| crystal | symmetry | functional | remark | energy of formation [eV/atom] | experiment |
|---|---|---|---|---|---|
| Ti2Ta2GeSi | P4mm | mBEEF | - | -0.46 | - |
| Ba3P2 (tribarium diphosphide) | P-3m1 | PET-OMAD-S (machine-learned potential) | - | -0.98 | Ba3P2 (phase not stated): formation enthalpy = -118 kcal/mol (298 K) |
| In3AlP3Bi | Cm | LDA | doubtful: it includes the strain energy of another functional's geometry | -0.14 | - |
| Al2Pd4YLa | P-6m2 | HSE06 | doubtful: it includes the strain energy of another functional's geometry | -1.06 | - |
| BaVO2H | P4/mmm | PBEsol | - | -2.01 | - |
| AgMnSe2 | I-42d | r2SCAN | not the ground state | -0.43 | - |
| WRh2 | Cmcm | mBEEF | - | -0.28 | - |
| AlSe | Fm-3m | RPA@r²SCAN | - | -0.54 | - |
| Al2Cu2Te3S | C2 | PET-OMat-S (machine-learned potential) | - | -0.44 | - |
| ZnPdY | Cmcm | HSE06 | doubtful: it includes the strain energy of another functional's geometry | -0.84 | - |
| Sr2NiCuSb2 | P-6m2 | GAM | - | -0.32 | - |
| SrSc2O4 (strontium scandate) | C2/m | r²SCAN+D3(BJ) | - | -3.49 | - |
| BiAgMgSr | F-43m | PBEsol | - | -0.34 | - |
| ZnV2Zr3 | P4/mmm | LDA | not the ground state; doubtful | 0.04 | - |
| TlGaCl6 | R-3 | rev-vdW-DF2 | doubtful: it includes the strain energy of another functional's geometry | -0.94 | - |
| ScZnSe2 | P4/mmm | MS1 | - | -1.02 | - |
| PbCs2BrCl2I | Imm2 | r²SCAN+rVV10 | doubtful: it includes the strain energy of another functional's geometry | -1.81 | - |
| SnInCu | P63mc | mBEEF | doubtful: it includes the strain energy of another functional's geometry | 0.02 | - |
| SnGaZn5 | P4/mmm | r²SCAN+SOC | - | 0.17 | - |
| Al3Pd4 | Immm | PET-OMAD-S (machine-learned potential) | - | -0.74 | - |
| VH4O2BrCl | Cm | r2SCAN | not the ground state | -1.24 | - |
| ordered CdS0.75Te0.25 | R3m | PET-OMAD-S (machine-learned potential) | - | -0.54 | - |
| NbVZrN3 | P3m1 | vdW-DF3-opt1 | - | -1.47 | - |
| ScLaCa2 | P4mm | LDA | - | 0.09 | - |
| SnTiTe | P4/nmm | rSCAN | doubtful: it includes the strain energy of another functional's geometry | -0.45 | - |
| Al2Au2Se3S | Pm | r²SCAN+D3(BJ) | - | -0.68 | - |
| MgCaS2 | Cmcm | revTPSS | - | -1.81 | - |
| Bi3AuCu2Ba6 | Immm | HSE06 | - | -0.74 | - |
| InLaS2 | R-3m | RPA@r²SCAN | - | -1.64 | - |
| ordered Sc0.5Al0.5N | Pmc21 | SCAN+rVV10 | doubtful: it relaxed to a cell whose proportions differ from the given one's by over 8% | -1.80 | - |
| MoTiS2Te2 | P-6m2 | SCAN | doubtful: it includes the strain energy of another functional's geometry | -0.81 | - |
| ScCsTe2 | C2/c | GAM | doubtful: it includes the strain energy of another functional's geometry | -0.92 | - |